Simulation summary

- IrTiZrHf (Imm2): r2SCAN meta-GGA elastic constant (C11) 175 GPa, elastic constant (C12) 108 GPa, elastic constant (C13) 113 GPa, elastic constant (C22) 245 GPa, elastic constant (C23) 102 GPa, elastic constant (C33) 218 GPa
- NiY2B4O10 (P2_1/c): r2SCAN+U other spins edge below the valence band top 0.40 eV, other spins edge above the conduction band bottom 1.39 eV